H_i near Al2O3/In-terminated InP(001), 1.7 Å into the InP from interface 2, the lower cation-terminated (001) face of InP against Al2O3, bonded to 1 P at charge +1, bonded to 1 P at charge -1 by DFT (r2SCAN) (remark: one site in one model; one charge is only metastable; its depth differs with its charge; the same calculation in HSE06 missed its lab check) -> transition level above valence band of InP (+1/-1) 1.14 eV, transition level above valence band of InP (0/-1) 1.08 eV